Bismuth-site antimony in platinum dibismuthide (PtBi2) (P-3m1) (doped with 8.33% antimony) was studied in HSE06 hybrid DFT, where its mean density of states in a window of roughly ±0.4 eV centred on EF equals 0.431 states/eV per atom.

Titanium-site zirconium in MgTi3N (R-3m) (1-in-21 replacement) was studied in r2SCAN meta-GGA, where its mean density of states in a window of roughly ±0.4 eV centred on EF equals 0.703 states/eV per atom.